Within r2SCAN molecular dynamics, the recoil ejection of H2S from the surface of H-dosed single-layer MoS2, 8.6 H per nm² (kick along the outward normal to the group H2S as a whole, which has 1 S-Mo bond to the surface and whose S lies 0.66 Å below the highest atom, 1.40 nm² cell at 0 K, one trajectory after a recoil of 0.1942 eV) is found to have a restoring force on H2S at 57.99 fs of 0.14 eV/Å, a restoring force on H2S at 130.59 fs of -0.16 eV/Å, a restoring force on H2S at 185.59 fs of -0.27 eV/Å, a restoring force on H2S at 225.19 fs of -0.12 eV/Å, a restoring force on H2S at 260.39 fs of 0.02 eV/Å and a restoring force on H2S at 297.79 fs of 0.05 eV/Å.